DFT results

Mg$_4$PdAl, film, in (100) orientation,, thickness ~10 Å, In replacing the outermost Mg atoms
functional: DFT (PBEsol)
density of states within about 0.2 eV of the Fermi energy: 0.399 states/eV per atom

HfB (Cmcm, #63), (001)-oriented surface, 8.0 Å slab
functional: DFT (r2SCAN)
density of states within about 0.2 eV of the Fermi energy: 0.461 states/eV per atom